Calculated properties

Task: estimate the r²SCAN+rVV10 result for the (110) surface of altaite (lead telluride).
Answer: E_surf 0.4 J/m^2

Q: What does r²SCANh give for Zn5SeS4 (I-4)?
A: The magnetization M is 0.0 Bohr magnetons per atom.

Q: What does Boltzmann equation in r²SCAN give for Cd2 Mg1 O3 (P-3m1, no. 164) (temperature: 300)?
A: The isotropic average of the lattice thermal conductivity at 300 K at the r2SCAN level is 6.35 W m-1 K-1, the lowest directional κ_L at 300 K (r2SCAN, phonon BTE) is 5.97 W m-1 K-1, the max-to-min anisotropy ratio of the phonon thermal conductivity at 300 K from r²SCAN BTE calculations is 1.10, the mean relative phonon linewidth at 300 K (BTE, r2SCAN) is 3.47 % and the relative coherence contribution to the lattice thermal conductivity at 300 K (BTE, r2SCAN) is 6.71 %.

Task: estimate the r²SCAN+rVV10 result for Ag2 Ge1 Te4 Zn1 (I-4, no. 82).
Answer: ΔE_f -0.2 eV/atom

Task: estimate the r²SCAN+U result for Cu1 Ni1 O12 V4 (C2, no. 5) (remark: the magnetic order is undecided).
Answer: magnetization M 0.2 Bohr magnetons per atom

Task: estimate the PBEsol result for the (213) surface of diplatinum silicide (I4/mmm, no. 139).
Answer: E_surf 1.6 J/m^2

Task: estimate the r2SCAN result for Ruddlesden-Popper Ba2ZrS4.
Answer: D_calc 4.16 g/cm3 and decomposition energy (negative if stable) -4 meV per atom

Task: estimate the r2SCAN result for CoPtO2 (R-3m).
Answer: avg. imaginary dielectric constant from band-to-band transitions (800–2500 nm) 9.9, mean absorption cross section per unit volume of a small sphere in water at wavelengths from 700 to 1350 nm 7.1 μm² per μm³ and mean absorption cross section per unit volume of a small sphere in water at wavelengths from 400 to 700 nm 16.5 μm² per μm³

Q: What does r2SCAN give for Cu2 Ge1 Mg1 S3 Se1 (Cm, no. 8)?
A: The D_calc is 4.14 g/cm3, the decomposition energy (negative if stable) is 22 meV per atom and the E_coh is 3.78 eV/atom.

Q: What does HSE06+D3 give for Ag2 Ge1 S2 Se1 (Cmc21, no. 36)?
A: The volume is 23 Å³/atom.

Task: estimate the r2SCAN result for Au3PSe2S2 (Pmn21).
Answer: magnetization M 0.0 Bohr magnetons per atom

Task: estimate the r²SCAN+DMFT at 600 K with a fixed double counting result for Fe3 Ho2 Mg1 (R-3m, no. 166).
Answer: relative resistivity variation (assumed scattering rate 1/τ → 0.1/τ) 21 % and κ_el (DMFT, PM phase, T = 600 K) 13.5 W m-1 K-1